First-principles data

Calculations on MgSe6Zn5 (space group P3m1) with PBEsol yield a lowest optical phonon at the zone centre (negative if imaginary) of 28.30 cm⁻¹, a mean electronic relative permittivity of 6.895 and a long-wavelength refractive index (mean over directions) of 2.626.

With PBEsol, we obtain for As3Ga3InSb (space group Pm) a lowest optical phonon at the zone centre (negative if imaginary) of 38.61 cm⁻¹.

Calculations on Pd4Ni (space group I4/mmm) (+2% uniaxial strain along [110], other dimensions held) with MACE-MPA-0 (machine-learned potential) yield a lowest optical phonon at the zone centre (negative if imaginary) of 80.76 cm⁻¹.

Calculations on AsPtZn (space group F-43m) (lattice fixed to that of MgPtAs) with HSE03+SOC yield a lowest optical phonon at the zone centre (negative if imaginary) of 109.5 cm⁻¹.

With HSE06, we obtain for Rb4TeSeS4 (space group Cm) a lowest optical phonon at the zone centre (negative if imaginary) of 41.82 cm⁻¹.

Calculations on Se4TeZn5 (space group I-4m2) ((100)-plane biaxial strain: +1%) with Stillinger-Weber (force field) yield a lowest optical phonon at the zone centre (negative if imaginary) of 54.91 cm⁻¹.

Calculations on Ag4MgTi (space group Cmmm) with HSE06 yield a lowest optical phonon at the zone centre (negative if imaginary) of 30.16 cm⁻¹.

With MACE-MPA-0 (machine-learned potential), we obtain for NiSiTa (space group F-43m) a lowest optical phonon at the zone centre (negative if imaginary) of 189.8 cm⁻¹.

With rVV10, we obtain for plumbic chloride (PbCl4) (space group C2/c) (1.5 GPa) a lowest optical phonon at the zone centre (negative if imaginary) of 35.42 cm⁻¹.

Calculations on AsPt2Te (space group P-6m2) with HISS yield a lowest optical phonon at the zone centre (negative if imaginary) of 40.10 cm⁻¹.

Calculations on AgBr2K3 (space group I4/mmm) with r2SCAN yield a lowest optical phonon at the zone centre (negative if imaginary) of 26.65 cm⁻¹.

With MACE-MPA-0 (machine-learned potential), we obtain for AlFeO2Sr6 (space group Fm-3m) (-1% [111] uniaxial strain) a lowest optical phonon at the zone centre (negative if imaginary) of -33.76 cm⁻¹.

Calculations on Al3As2GaSb2 (space group P3m1) (+2.25% [0001]/[11-20] shear strain) with PBEsol yield a lowest optical phonon at the zone centre (negative if imaginary) of 40.38 cm⁻¹.

Calculations on Hg2MgS3 (space group P3m1) with PET-OMAD-S (machine-learned potential) yield a lowest optical phonon at the zone centre (negative if imaginary) of 17.38 cm⁻¹.

Calculations on In2Ni3Sb (space group P6/mmm) with MACE-MPA-0 (machine-learned potential) yield a lowest optical phonon at the zone centre (negative if imaginary) of 54.71 cm⁻¹.

With HSE06, we obtain for Ti4IrAu (space group P4/mmm) a lowest optical phonon at the zone centre (negative if imaginary) of 74.66 cm⁻¹.